Simulation summary

monoclinic Br5Cs2IPb2 [Cm, monoclinic] by DFT (r2SCAN) => ρ 4.963 g/cc, average nearest-neighbor distance 3.173 Å, unit-cell edge length a 15.29 Å, cell length b 4.572 Å, c-axis lattice parameter 11.55 Å, ∠(a, c) of the conventional cell 90.44 deg
orthorhombic Al4TaTi [Cmcm, orthorhombic] by DFT (PBEsol) => Debye temperature (elastic) 502.2 K
1T-PtS2 [P-3m1], Sc substituting for Pt, 1 in 9 by r2SCAN+rVV10 (remark: doubtful: the k-mesh, or the interpolation on it, may be too coarse) => change in average atomic volume 2.153 %
RhTeS2 [R-3m] by GAM => electronic density of states near the Fermi level (within about 0.2 eV) 0.328 states/eV per atom, average Fermi velocity 5.733 10⁵ m/s
MnFe4Ge3 [Im-3m] by DFT (r2SCAN) => magnetic moment 1.36 Bohr magnetons per atom
HfSTe, point defect Br(S) in a sheet, x_Br = 25% by WC => electronic density of states near the Fermi level (within about 0.4 eV) 0.359 states/eV per atom
tetragonal Ba4LaMg5 [P4/mmm, tetragonal] by DFT (PBEsol) (remark: doubtful) => electronic density of states near the Fermi level (within about 0.2 eV) 0.991 states/eV per atom
triclinic Au13Cu2 [P-1, triclinic], (100) surface plane, 9.9 Å thin film by hybrid DFT (HSE06) => electronic density of states near the Fermi level (within about 0.2 eV) 0.249 states/eV per atom